{"compound": "fragmentation pathway [BCl2(NH2)]⁺ → BCl(NH2) + [Cl]⁺ (gas phase)", "method": "ωB97M-V//ωB97X-D3(BJ)", "remark": "not checked against measurements", "dissociation energy at 0 K [eV]": 7.67}
{"compound": "gas-phase O-loss channel [CH3OO]⁺ → [OCH3]⁺ (isomerized) + O", "system": "parent molecule: methylperoxyl radical", "method": "ωB97M-V//ωB97X-D3(BJ)", "remark": "not checked against measurements; the ion is at best metastable", "dissociation energy at 0 K [eV]": -0.33}
{"compound": "fragmentation pathway [MoFCl3]⁺ → MoCl3 + [F]⁺ (gas phase)", "method": "ωB97M-V//ωB97X-D3(BJ)", "remark": "not checked against measurements", "dissociation energy at 0 K [eV]": 12.89}
{"compound": "the gas-phase dissociation RuH2F2⁻ → RuHF2 + H⁻", "method": "ωB97M-V//ωB97X-D3(BJ)", "remark": "not checked against measurements", "dissociation energy at 0 K [eV]": 3.70}
{"compound": "gas-phase dissociation RuCpCl⁻ → RuCp⁻ + Cl", "method": "ωB97M-V//ωB97X-D3(BJ)", "remark": "not checked against measurements; a ground state's spin is unsure", "dissociation energy at 0 K [eV]": 5.24}
{"compound": "fragmentation [SeBr]⁺ → [Se]⁺ + Br (gas phase)", "method": "ωB97M-V//ωB97X-D3(BJ)", "remark": "not checked against measurements", "dissociation energy at 0 K [eV]": 2.81}
{"compound": "gas-phase dissociation CrO2HEt⁻ (rearranged) → CrO2Et⁻ (rearranged) + H", "method": "ωB97M-V//ωB97X-D3(BJ)", "remark": "not checked against measurements; unsure, as CCSD(T) disagrees; the double hybrid and the other functionals disagree", "dissociation energy at 0 K [eV]": 2.41}
{"compound": "gas-phase reaction NbF5(C2H4)⁻ → NbF4(C2H4) + F⁻", "method": "ωB97M-V//ωB97X-D3(BJ)", "remark": "not checked against measurements", "dissociation energy at 0 K [eV]": 3.83}